Computed values

[transition-state theory on HSE06-D3(BJ)//r2SCAN+rVV10] amorphous SiO₂ with 4.1 OH per 100 Å² of surface, reaction PH2(tBu) → C4H10P* + H* (by P-H scission, with the H going to the surface's O, opening one of the surface's Si-O bonds; PH2(tBu) = (tert-butyl)phosphine), 10 Pa gas pressure, 1.45 nm² cell (remark: r2SCAN+rVV10 missed its lab check on sticking probabilities; a lower path may exist; one patch of a glass that a learned potential made; the product can fall back, so it assumes a further step that takes 1 s; the slab has a lower form; with estimated vibrations): log10 of the net rate per site in s⁻¹, ignoring competing reactions (150 °C) = -21.1, log10 of the net rate per site in s⁻¹, ignoring competing reactions (250 °C) = -18.6, log10 of the net rate per site in s⁻¹, ignoring competing reactions (350 °C) = -17.9, log10 of the net rate per site in s⁻¹, ignoring competing reactions (450 °C) = -17.4